Computed values

We ran rev-vdW-DF2 on the reaction MoI2* + H* → MoI* + HI* on Mo(321) (remark: this method missed its lab check; no saddle, and the path may rise further; the top lies below the separated reactants or products) and found that its top of the proposed energy profile, referenced to the individually adsorbed reactants is 2.06 eV.
When the reaction HI* + F* → HF* + I* on Rh(111) is calculated with RPBE//rev-vdW-DF2 (remark: no saddle, as the path falls straight to the products; the top lies below the separated reactants or products), the top of the proposed energy profile, referenced to the individually adsorbed reactants is -0.06 eV.
When the reaction HI* + O* → OH* + I* on Cu(111) is calculated with RPBE//rev-vdW-DF2 (remark: probably too high; no saddle, as the path falls straight to the products; the top lies below the separated reactants or products), the top of the proposed energy profile, referenced to the individually adsorbed reactants is -0.12 eV.
When the reaction BH3* + Cl* → BH2* + HCl* on Ru(0001) is calculated with r2SCAN+rVV10//rev-vdW-DF2 (remark: the same calculation in rev-vdW-DF2 missed its lab check; no saddle, and the path may rise further), the top of the proposed energy profile, referenced to the individually adsorbed reactants is 2.35 eV.
We ran optB88-vdW//rev-vdW-DF2 on the RhF6* + AlI3* → RhF5* + AlFI3* step on the (110) surface of RhAl with mixed Al/Rh termination (remark: the same calculation in rev-vdW-DF2 missed its lab check; no saddle, as the path falls straight to the products; further bonds break past the saddle; the top lies below the separated reactants or products) and found that its top of the proposed energy profile, referenced to the individually adsorbed reactants is -1.76 eV.
When the reaction of adsorbed HBr with adsorbed O to give adsorbed OH and adsorbed Br on the Si-terminated (110) surface of Mo3Si is calculated with RPBE//rev-vdW-DF2 (remark: no saddle was found on the path; the top lies below the separated reactants or products), the top of the proposed energy profile, referenced to the individually adsorbed reactants is -0.06 eV.
When the reaction Hf(N(CH3)2)2* + H* → Hf(N(CH3)2)* + HN(CH3)2* on Si-terminated HfSi(210) (axes b < c < a) is calculated with optB88-vdW//rev-vdW-DF2 (remark: the same calculation in rev-vdW-DF2 missed its lab check; a lower minimum lies just before the saddle; no saddle was found on the path), the top of the proposed energy profile, referenced to the individually adsorbed reactants is 1.22 eV.
We ran rev-vdW-DF2 on the surface reaction N2H4(ads) + Cl(ads) → NH2NH(ads) + HCl(ads) on Mo/N-terminated β-Mo2N(001) (remark: this method missed its lab check; a lower minimum lies just before the saddle; no saddle, and the path may rise further) and found that its top of the proposed energy profile, referenced to the individually adsorbed reactants is 1.53 eV.